Simulation summary

According to DFT-PBEsol, Ba3Zn2SnPb3 (space group Cm) (remark: doubtful: the cell and its end members may not have kept one structure) has a ΔH_mix relative to Ba3Zn2Sn4 (C2/m) and Ba3Zn2Pb4 (C2/m) of -0.754 meV atom⁻¹.